Computed values

Q: What does r2SCAN give for HfZr9In2 (P4/mmm)?
A: The unscreened plasma energy of free electrons is 2.79 eV, the least unscreened plasma energy over polarisations is 2.43 eV, the lowest plasmon is 15.97 eV, the plasmonic quality −ε1/ε2 at 633 nm is 0.25, the sunlight absorbed by an opaque piece is 37 % and the daylight through a 10 nm film is 23 %.

Q: What does r2SCAN give for RbC8 (Fddd)?
A: The unscreened plasma energy of free electrons is 3.96 eV, the least unscreened plasma energy over polarisations is 1.02 eV, the lowest plasmon is 2.42 eV, the width of clear window above plasmon is 0.74 eV, the plasmonic quality −ε1/ε2 at 633 nm is 2.4 and the sunlight absorbed by an opaque piece is 50 %.